First-principles data

Calculations on an oxygen-for-carbon substitution complexed with a titanium-for-silicon substitution in 4H-SiC (4H polytype, charge +1, spin 1/2, on the hexagonal site of C and the quasi-cubic site of Si, about Cs symmetry, nucleus: Si with 3 C at 1.83 to 1.86 Å and 1 O at 1.92 Å, 3.04 Å from the atom with the most spin) with r²SCAN on HSE06 geometries yield a net spin on the atom (in its Voronoi cell) of 0.009 electrons.
With DD-PBE0 on HSE06 geometries, we obtain for Lu on Hf's site next to Ta on Hf's site in monoclinic HfO2 (space group P21/c) (charge +1, spin 1/2, about C1 symmetry, nucleus: Ta with 7 O at 1.91 to 2.21 Å, part of the defect, 3.71 Å from the atom with the most spin) a net spin on the atom (in its Voronoi cell) of -0.001 electrons.